Computed values

Q: What does PET-OMAD-S+D3(BJ) (machine-learned potential) give for neutral V_W in a sheet of WSSe (supercell size: 36 atoms, reference: pure elements)?
A: The defect formation energy is 4.98 eV.

Q: What does PBE give for tetragonal HfMgN2 (I-42d)?
A: The mean atomic volume is 14.2 Å³ per atom.

Task: estimate the optB88-vdW result for the (11-20) rhombohedral Pb2SSe surface (R-3m) (6.5 Å thick film) (remark: doubtful: it includes the strain energy of another functional's geometry).
Answer: γ_surf 0.68 J/m2

Task: estimate the GLLB-SC result for a free-standing 2D crystal of orthorhombic ScHO2 (Cmc2_1) (1-layer).
Answer: reciprocal of the direction-averaged inverse hole effective mass 0.820 m0

Q: What does PBEsol+D3 give for the (110) zinc blende ZnS surface (F-43m) (9.5 Å thick film) (remark: doubtful: it includes the strain energy of another functional's geometry)?
A: The γ_surf is 0.77 J/m2.

Task: estimate the PBEsol result for the (110) surface plane of tetragonal HfZrO4 (HZO) (I4_1/a) (5.4 Å thick film).
Answer: γ_surf 1.77 J/m2

Q: What does MACE-MPA-0 (machine-learned potential) give for GeSi3 (P3m1)?
A: The second-order elastic constant C44 is 42.38 GPa, the Poisson's ratio from the Hill-averaged bulk and shear moduli is 0.246, the polycrystalline longitudinal sound velocity is 6.934 km/s, the transverse wave speed c_T in a polycrystalline solid is 4.022 km/s and the Debye temperature from elastic constants is 480.2 K.

Q: What does PBE give for Mn substituting for Ru in LiCrRu2 (Fm-3m) (1 in 16)?
A: The DOS near E_F (about ±0.4 eV) is 0.776 states/eV per atom, the spin polarisation of the electronic states near the Fermi level is -4.58 %, the total spin magnetic moment of the cell is 3.312 μ_B and the max. atomic spin moment m_s is 2.988 μ_B.

Q: What does LDA give for rock-salt CsF (Fm-3m)?
A: The theoretical largest gap near E_F is 5.085 eV and the theoretical electronic gap between occupied and empty levels is 5.085 eV.
Measurements on it find a band gap of 9.8 eV (rock salt, mostly low-temperature values).

Q: What does BLYP give for a slab cut parallel to the (100) plane of PtNi (approximately 9 Å thick, {111} in cubic notation, with copper replacing the outermost platinum)?
A: The total magnetic moment per atom is 0.40 μB/atom.

Task: estimate the LDA result for a neutral Si-on-Ge antisite (next to 3 Si and 1 Sn) in SnGe2Si2 (Cm) (30-atom cell, from the pure elements) (remark: doubtful: it includes the strain energy of another functional's geometry).
Answer: defect formation energy 0.09 eV

Task: estimate the PBE result for the (110) orthorhombic SnSeS surface (Imma) (13.3 Å thick film).
Answer: conduction band minimum below the vacuum level 5.30 eV